First-principles data

crystal, symmetry, system, method, calculated bandgap energy [eV], experiment
ordered Pb2CdSe1.5S1.5, "Pmmn, No. 59", (2+2) SL, DFT-r2SCAN, 0.73, -
CoNiSi2, Pmm2, 3 + 3 superlattice, DFT-HSE06, 0.00, -
RbCN, "R3m, No. 160", -, DD-PBE0, 9.15, -
Ti2GaGe, "P63/mmc, No. 194", -, MVS, 0.00, -
Ba2CPNBr2, Cm, -, DD-RSH-CAM, 4.66, -
ordered Sn0.5Ge0.5Se2, "P2221, No. 17", (2+2) SL, DD-PBE0, 2.35, -
CoSe, -, "2D sheet, 2L, θ = 180°, Se atop Se", DFT-r2SCAN, 0.00, -
TiSeS, R3m, 2 + 2 superlattice, r2SCAN+rVV10, 0.00, -
NaNbO3, "P4mm, No. 99", -, EV93, 1.96, NaNbO3 (Pbcm): band gap 3.26 eV
BeMgCdSSe2, "Pmm2, No. 25", (1+1) SL, CAM-B3LYP, 5.46, -
TaFe2Ni2Zn, "Imm2, No. 44", (1+1) SL, mBEEF, 0.00, -
Cu3Si, "Pmmn, No. 59", -, SG4, 0.00, -
SbRh3, "Pm-3m, No. 221", -, DFT-HSE06, 0.00, -
Ba2Sr2SbBiO, "I4mm, No. 107", (1+1) SL, WC, 0.55, -
CsAlBiH, "P3m1, No. 156", -, AM05, 0.56, -
ordered SrAl0.5In0.5Bi2, "Pmma, No. 51", (2+2) SL, DFT (LDA), 0.00, -